Computed values

r2SCAN run on Au8Mg3 (space group C2/m) finished: atomic volume = 17.3 Å³/atom
r2SCAN+U shifted to the HSE06 gap run on Ba2CuF14Fe2Zn (space group C2/c) finished: refractive index n at 18° from [100] (λ = 589 nm) = 1.52, refractive index at 589 nm for light polarized along b = 1.53, principal refractive index at 589 nm (axis inclined 20° to c) = 1.54
r2SCAN run on PPdPt (space group Pnma) finished: imaginary part of the dielectric constant due to interband transitions at 3 eV = 15, imaginary part of the dielectric constant due to interband transitions at 5 eV = 9.1
r2SCAN run on AlAuCa4 (space group P21/m) finished: L* (CIELAB colour) = 83, a* value = -2, CIELAB b* = 4, colour coordinate C* (CIELAB) = 4
r2SCAN run on Au5Mg3 (space group Cmmm) finished: resistivity–mean free path product along the worst axis = 12.6 ×10⁻¹⁶ Ω m²
r2SCAN+U+rVV10 run on InCrBr2Cl (space group P4/mmm) finished: magnetic moment at the Cr site = 3.52 μB
r2SCAN shifted to the HSE06 gap run on Ca3Ta2O8 (space group I41/a) finished: n_o(589 nm) = 1.98, n_c(589 nm) = 1.97
r2SCAN run on B2 AlIr (space group Pm-3m) finished: plasma frequency = 4.38 eV, Fermi velocity v_F (rms) = 7.38 ×10⁵ m/s, figure of merit ρ_0λ = 24.0 ×10⁻¹⁶ Ω m²